First-principles data

[transition-state theory on rev-vdW-DF2//r²SCAN+rVV10] amorphous SiO2 with a methylated surface, used as a model of SiOCH, having 2.8 Si-CH3 and 1.4 OH per square nanometer, reaction Ru(PhEt)(Et-chd) → Ru(PhEt)* + Et-chd (Ru(PhEt)(Et-chd) = (1-ethyl-1,4-cyclohexadiene)(ethylbenzene)ruthenium) at a full inhibitor layer of butylphosphonic acid (bound by BuPO3H2 + OH* → PC4H10O3* + H2O; 0.7 per nm²), in-plane cell area 1.45 nm², pressure of the gas 10 Pa (remark: not checked against measurements; no saddle was found; one patch of a glass that a learned potential made; the products lie above the transition state; the slab may have a lower form; with estimated vibrations): log10 of the net rate per site in s⁻¹, ignoring competing reactions (150 °C) = -39.5, log10 of the net rate per site in s⁻¹, ignoring competing reactions (250 °C) = -31.9, log10 of the net rate per site in s⁻¹, ignoring competing reactions (350 °C) = -26.8
[transition-state theory on r²SCAN+rVV10] bare (0001) face of ruthenium, reaction Ru(EtCp)2 → C14H17Ru* + H* (by C-H scission; Ru(EtCp)2 = bis(ethylcyclopentadienyl)ruthenium) at a full inhibitor layer of 2,2,6,6-tetramethyl-3,5-heptanedione (enol) (bound by Hthd → C11H19O2* + ½ H2; 1.9 per nm²), less one molecule per cell,, in-plane cell area 1.57 nm², pressure of the gas 10 Pa (remark: not checked against measurements; assumes that the H is carried off; the inhibitors move aside, over an unknown barrier; with estimated vibrations): log10 of the net rate per site in s⁻¹, ignoring competing reactions (150 °C) = 3.0, log10 of the net rate per site in s⁻¹, ignoring competing reactions (250 °C) = 4.1, log10 of the net rate per site in s⁻¹, ignoring competing reactions (350 °C) = 3.9
[transition-state theory on HSE06-D3(BJ)//r²SCAN+rVV10] amorphous Al2O3 surface with an OH density of 7.2 nm⁻², reaction O-H* + MoF6 → O-MoF5* + HF at a full inhibitor layer of bis(dimethylamino)dimethylsilane (bound by SiMe2(NMe2)2 + H* → SiC4H12N* + C2H7N; 1.8 per nm²), in-plane cell area 1.11 nm², pressure of the gas 10 Pa (remark: not checked against measurements; from a constrained structure, not a true saddle; its electronic state is in doubt; one patch of a glass that a learned potential made; the slab has a lower form; the top may be a constrained point on the way into the layer; with estimated vibrations): log10 of the net rate per site in s⁻¹, ignoring competing reactions (250 °C) = -2.5, log10 of the net rate per site in s⁻¹, ignoring competing reactions (400 °C) = -2.1, log10 of the net rate per site in s⁻¹, ignoring competing reactions (550 °C) = -1.7
[transition-state theory on rev-vdW-DF2//r²SCAN+rVV10] bare TiN(100) slab, reaction [C5H7O2]* + Mo(NtBu)2(NMe2)2 → NMe2* + [C5H7O2]Mo(NtBu)2(NMe2)* (Mo(NtBu)2(NMe2)2 = bis(tert-butylimido)bis(dimethylamido)molybdenum) at a full inhibitor layer of acetylacetone (enol) (bound by Hacac → C5H7O2* + ½ H2; 3.4 per nm²), less one molecule per cell,, in-plane cell area 1.78 nm², pressure of the gas 10 Pa (remark: not checked against measurements; an unconfirmed saddle; other bonds change too; with estimated vibrations): log10 of the net rate per site in s⁻¹, ignoring competing reactions (150 °C) = -37.1, log10 of the net rate per site in s⁻¹, ignoring competing reactions (250 °C) = -31.4, log10 of the net rate per site in s⁻¹, ignoring competing reactions (350 °C) = -27.5
[transition-state theory on optB88-vdW//r²SCAN+rVV10] bare (110) face of tungsten, reaction Ta(NMe2)5 → Ta(NMe2)4* + NMe2* (Ta(NMe2)5 = pentakis(dimethylamido)tantalum) at a full inhibitor layer of acetylacetone (enol) (bound by Hacac → C5H7O2* + ½ H2; 2.7 per nm²), in-plane cell area 1.48 nm², pressure of the gas 10 Pa (remark: not checked against measurements; from a constrained structure, not a true saddle; the final products' energy is unknown; with estimated vibrations): log10 of the net rate per site in s⁻¹, ignoring competing reactions (150 °C) = -56.1, log10 of the net rate per site in s⁻¹, ignoring competing reactions (250 °C) = -46.6, log10 of the net rate per site in s⁻¹, ignoring competing reactions (350 °C) = -40.1
[transition-state theory on ωB97M-V//r²SCAN+rVV10] β-Si3N4(0001) with 6.0 OH and 6.0 NH per nm², reaction O-H* + MoO2(acac)2 → O-MoO2(acac)* + Hacac (MoO2(acac)2 = bis(acetylacetonato)dioxomolybdenum), 1.50 nm² cell, gas at 10 Pa (remark: r2SCAN+rVV10 missed its lab check on sticking probabilities; the slab has a lower form): log10 of the net rate per site in s⁻¹, ignoring competing reactions (150 °C) = 4.0, log10 of the net rate per site in s⁻¹, ignoring competing reactions (250 °C) = 3.3, log10 of the net rate per site in s⁻¹, ignoring competing reactions (350 °C) = 2.4, log10 of the net rate per site in s⁻¹, ignoring competing reactions (450 °C) = 1.6
[transition-state theory on r²SCAN+rVV10] bare (111) face of copper, reaction [C2H3O2]* + Hf(NO3)4 → NO3* + [C2H3O2]Hf(NO3)3* at a full inhibitor layer of acetic acid (bound by AcOH → C2H3O2* + ½ H2; 6.7 per nm²), less one molecule per cell,, in-plane cell area 1.48 nm², pressure of the gas 10 Pa (remark: not checked against measurements; from a constrained structure, not a true saddle; the product can fall back, so it assumes a further step that takes 1 s; the top may be a constrained point on the way into the layer; with estimated vibrations): log10 of the net rate per site in s⁻¹, ignoring competing reactions (150 °C) = 3.3, log10 of the net rate per site in s⁻¹, ignoring competing reactions (250 °C) = 0.0, log10 of the net rate per site in s⁻¹, ignoring competing reactions (350 °C) = -2.2
[transition-state theory on optB88-vdW//r²SCAN+rVV10] bare Mo(110), reaction MoOCl4 → MoCl4* + O*, 1.12 nm² cell, gas at 10 Pa (remark: r2SCAN+rVV10 missed its lab check on sticking probabilities; a higher saddle may lie on the way; a lower, reacted state exists; a structure isn't fully relaxed; an unconfirmed saddle; with estimated vibrations): log10 of the net rate per site in s⁻¹, ignoring competing reactions (150 °C) = 4.2, log10 of the net rate per site in s⁻¹, ignoring competing reactions (250 °C) = 4.2, log10 of the net rate per site in s⁻¹, ignoring competing reactions (350 °C) = 4.1, log10 of the net rate per site in s⁻¹, ignoring competing reactions (450 °C) = 4.1
[transition-state theory on r²SCAN+rVV10] amorphous HfO2 surface with an OH density of 6.7 nm⁻², reaction C4H12NOSi* + H* → C4H13NOSi at a full inhibitor layer of bis(dimethylamino)dimethylsilane (bound by SiMe2(NMe2)2 + H* → SiC4H12N* + C2H7N; 1.7 per nm²), 1.19 nm² supercell (remark: this method missed its lab check on layers' densities and losses; one patch of a glass that a learned potential made): log10 of the net rate per site in s⁻¹, ignoring competing reactions (150 °C) = -11.4, log10 of the net rate per site in s⁻¹, ignoring competing reactions (250 °C) = -5.6, log10 of the net rate per site in s⁻¹, ignoring competing reactions (350 °C) = -1.7, log10 of the net rate per site in s⁻¹, ignoring competing reactions (450 °C) = 1.2
[transition-state theory on rev-vdW-DF2//r²SCAN+rVV10] bare (111) face of platinum, reaction Hf(NMe2)4 → Hf(NMe2)3* + NMe2* (Hf(NMe2)4 = tetrakis(dimethylamido)hafnium) at a full inhibitor layer of acetylacetone (enol) (bound by Hacac → C5H7O2* + ½ H2; 2.4 per nm²), in-plane cell area 1.67 nm², pressure of the gas 10 Pa (remark: not checked against measurements; from a constrained structure, not a true saddle; other bonds change too; the inhibitors move aside, over an unknown barrier; the product can fall back, so it assumes a further step that takes 1 s; with estimated vibrations): log10 of the net rate per site in s⁻¹, ignoring competing reactions (150 °C) = -18.3, log10 of the net rate per site in s⁻¹, ignoring competing reactions (250 °C) = -18.0, log10 of the net rate per site in s⁻¹, ignoring competing reactions (350 °C) = -18.1